Task: estimate the r2SCAN+rVV10 result for an otherwise bare amorphous InGaZnO4 slab carrying 7.7 adsorbed HCl per nm² (in-plane supercell area: 1.16 nm2) (remark: a rebuilt layer, which a real surface needn't reach; from a provisional projection; one patch of a glass that a learned potential made).
Answer: mean ICOHP of the intact back bonds to Ga, In, Zn before the modification (surface O bonded to 1 H of the added atoms) -5.91 eV and mean ICOHP of the intact back bonds to Ga, In, Zn after the modification (surface O bonded to 1 H of the added atoms) -4.94 eV